Simulation summary

* tetragonal La<sub>2</sub>Ru<sub>3</sub>RhGe<sub>4</sub> [P-4m2, no. 115]: r²SCAN states at the Fermi level 0.41 per eV per atom
* tetragonal LuFe<sub>2</sub>Si<sub>2</sub> [I4/mmm, no. 139]: r²SCAN states at the Fermi level 0.30 per eV per atom
* orthorhombic La<sub>3</sub>Ag [Imm2, no. 44]: r²SCAN states at the Fermi level 0.94 per eV per atom
* rhombohedral In<sub>2</sub>Sb<sub>3</sub> [R-3m, no. 166]: r2SCAN+rVV10 states at the Fermi level 0.38 per eV per atom
* monoclinic Ba<sub>5</sub>Ag<sub>2</sub>Zn<sub>5</sub> [C2/m, no. 12]: r²SCAN states at the Fermi level 0.68 per eV per atom
* orthorhombic NaGaGeTe<sub>3</sub> [Cmcm, no. 63]: r2SCAN+rVV10 states at the Fermi level 0.031 per eV per atom
* hexagonal LaAgSn [P-6m2, no. 187]: r²SCAN states at the Fermi level 0.71 per eV per atom
* CaMg2Ga6 [P6/mmm]: r²SCAN states at the Fermi level 0.34 per eV per atom
* K2CeUS4 [P2/m]: r2SCAN+rVV10 states at the Fermi level 0.027 per eV per atom
* tetragonal LaScZrIr<sub>2</sub> [I-4m2, no. 119]: r²SCAN states at the Fermi level 0.80 per eV per atom
* tetragonal La<sub>2</sub>Pd<sub>3</sub>CuSn<sub>4</sub> [P-4m2, no. 115]: r²SCAN states at the Fermi level 0.44 per eV per atom
* monoclinic Hf<sub>2</sub>TiNi<sub>2</sub>Rh<sub>2</sub>As<sub>4</sub> [Pm, no. 6]: r²SCAN states at the Fermi level 0.59 per eV per atom
* tetragonal Hf<sub>4</sub>NiPd [P4/mcc, no. 124]: r²SCAN states at the Fermi level 0.65 per eV per atom
* orthorhombic VFeGe [Ima2, no. 46]: r²SCAN states at the Fermi level 0.62 per eV per atom
* monoclinic NiHf<sub>4</sub>S<sub>8</sub> [C2/m, no. 12]: r²SCAN states at the Fermi level 0.25 per eV per atom
* orthorhombic TiRu<sub>3</sub>P<sub>2</sub> [Pmc2<sub>1</sub>, no. 26]: r²SCAN states at the Fermi level 0.27 per eV per atom